* BaZnSe$_{2}$ in P4$_{2}$/m, (101) facet, 4.3 Å thick film: EV93 E$_{vac}$ − E$_{VBM}$ 4.8 eV
* Mo$_{5}$S$_{3}$Se$_{7}$ in Cm, freestanding sheet, 1-layer-thick film: HSE06+D3(BJ) (remark: doubtful) E$_{vac}$ − E$_{VBM}$ 6.0 eV
* In$_{2}$Ga$_{2}$BAs$_{5}$ in Cm, (010) facet, 7.9 Å thick film: HSE06 hybrid DFT E$_{vac}$ − E$_{VBM}$ 5.3 eV
* AgGaTe$_{2}$ in R3m, (11-20) facet, 11.1 Å thick film: r2SCAN+SOC E$_{vac}$ − E$_{VBM}$ 4.9 eV
* BiTeS in C2/m, (001) facet, 11.3 Å thick film: HSE06 hybrid DFT E$_{vac}$ − E$_{VBM}$ 4.7 eV
* Ba$_{2}$CuP$_{2}$O$_{8}$ in C2/m, (001) facet, 19.8 Å thick film: HSE06 hybrid DFT (remark: not the ground state) E$_{vac}$ − E$_{VBM}$ 6.7 eV
* H2MnOCl2 in Pnma, (100) surface, 13.3 Å film: DFT (PBEsol) E$_{vac}$ − E$_{VBM}$ 5.3 eV
* CaTiF$_{6}$ in C2/m, (100) facet, 8.2 Å thick film: r2SCAN+rVV10 E$_{vac}$ − E$_{VBM}$ 10.0 eV
* Zn$_{3}$S$_{2}$Se in P31m, (10-10) facet, 11.5 Å thick film: HSE06 hybrid DFT E$_{vac}$ − E$_{VBM}$ 6.7 eV
* Mg2HgZnSe4 in I-42m, (100) surface, 11.9 Å film: N12 E$_{vac}$ − E$_{VBM}$ 5.4 eV
* NiSeO$_{3}$ in Pnma, (100) facet, 11.7 Å thick film: HSE06 hybrid DFT (remark: not the ground state) E$_{vac}$ − E$_{VBM}$ 7.7 eV
* monoclinic GaTe in C2/m, sheet, 1 layer: rev-vdW-DF2 E$_{vac}$ − E$_{VBM}$ 5.2 eV; vs observed: GaTe (C2/m): ionisation energy = 4.95 eV